{"formula": "MnVF₄", "sg": "Cmmm, no. 65", "xc": "r2SCAN+U", "electron mass (along c) [m_e]": 0.54, "electron mass (along a) [m_e]": 0.56, "electron mass (along b) [m_e]": 0.58}
{"formula": "ordered CaNi₂As₀.₅P₁.₅", "sg": "P4̄m2, no. 115", "xc": "r²SCAN", "quadrupole coupling size (As) [MHz]": 117, "highest NQR line (As) [MHz]": 58.6}